DFT results

Si₃Ge:Tl (P-4m2, [Tl] = 7.5×10²⁰ cm⁻³, 2.08% of Si sites), ordered alloy, periodic neutral dopants, site beside 2 Si and 2 Ge, undoped r2SCAN lattice, site symmetry mm2, no SOC; DFT-r2SCAN (remark: not checked against measurements; another form is close in energy, and other methods may prefer it); hole Fermi energy measured down from the top of the valence band 0.224 eV; depth of EF below the CB edge 0.642 eV